The band of the symmetric Si-O stretch of O bonded to two Si (mixed with the rock of CH3 bonded to Si; motion of the slab's own bonds; 2 modes per cell) at the reacting site after the step O-H* + O-SiMe2(NMe2)* → (O)2SiMe2* + HNMe2 (earlier: SiMe2(NMe2)2 binds at O-H and loses NMe2 as HNMe2) on amorphous SiO$_{2}$ slab bearing 4.1 OH per square nanometer of surface (cell covering 1.5 square nanometres) was studied in r²SCAN+rVV10 (remark: such values missed their lab check in r2SCAN+rVV10; one small patch, and a learned potential made the glass; the product may have lower forms; less sure, as it couples to atoms that were held), where its harmonic wavenumber of the lowest mode in the band equals 731 cm^-1, its harmonic vibrational frequency of the band's highest mode equals 765 cm^-1, its harmonic wavenumber for polarization perpendicular to the surface equals 731 cm^-1 and its harmonic IR band position for light polarized parallel to the surface equals 757 cm^-1.